DFT results

## gaseous GaMe2(iPr-amd)⁺, doublet, cation of: (N,N'-diisopropylacetamidinato)dimethylgallium
ωB97X-D3(BJ) results
Ga(center)–C(ligand) distance: 1.946 Å
Ga(center)–N(ligand) distance: 2.126 Å
bond angle ∠(C–Ga–C): 137 °
angle between the Ga–C and Ga–N bonds: 108 °
bond angle ∠(N–Ga–N): 61 °